First-principles data

formula	symmetry	case	method	remark	result
cubic Ir	Fm-3m, cubic	randomly located carbon interstitial defects (C_i), defect-to-lattice-site ratio 12.0:100	DFT (PBEsol)	-	shortest C–C distance 2.57 Å; closest C···Ir contact 1.92 Å; shortest Ir–Ir distance 2.55 Å
cubic Cu	Fm-3m, cubic	randomly located carbon interstitial defects (C_i), defect-to-lattice-site ratio 5.8:100	DFT (PBEsol)	-	shortest C–C distance 2.78 Å; closest C···Cu contact 1.87 Å; shortest Cu–Cu distance 2.44 Å
cubic Al3Sc	Pm-3m, cubic	randomly located carbon interstitial defects (C_i), defect-to-lattice-site ratio 12.0:100	DFT (PBEsol)	-	shortest C–C distance 2.94 Å; closest C···Sc contact 2.13 Å; closest C···Al contact 1.99 Å; shortest Sc–Sc distance 3.75 Å; closest Sc···Al contact 2.77 Å; shortest Al–Al distance 2.78 Å
hexagonal Ti	P63/mmc, hexagonal	randomly located carbon interstitial defects (C_i), defect-to-lattice-site ratio 3.1:100	DFT (PBEsol)	-	shortest C–C distance 3.02 Å; closest C···Ti contact 2.06 Å; shortest Ti–Ti distance 2.79 Å
ZrN	Fm-3m	randomly placed C atoms on N sites, 12.0 per 100 lattice sites, or 24% of the N sites	DFT (PBEsol)	-	shortest C–C distance 3.23 Å; closest C···N contact 3.19 Å; closest C···Zr contact 2.26 Å; shortest N–N distance 3.18 Å; closest N···Zr contact 2.26 Å; shortest Zr–Zr distance 3.20 Å
amorphous Rh65C35	-	melt-quenched	DFT (PBEsol)	some light atoms bonded to each other; a learned potential made the glass	minimum C–C interatomic distance 1.40 Å; C–Rh distance of closest approach 1.88 Å; minimum Rh–Rh interatomic distance 2.49 Å
cubic Rh	Fm-3m, cubic	randomly located carbon interstitial defects (C_i), defect-to-lattice-site ratio 2.9:100	DFT (PBEsol)	-	shortest C–C distance 2.86 Å; closest C···Rh contact 1.94 Å; shortest Rh–Rh distance 2.58 Å
amorphous-phase Mo80C20	-	prepared by the melt-quenching technique	DFT (PBEsol)	a learned potential made the glass	minimum C–C interatomic distance 2.68 Å; C–Mo distance of closest approach 1.99 Å; minimum Mo–Mo interatomic distance 2.39 Å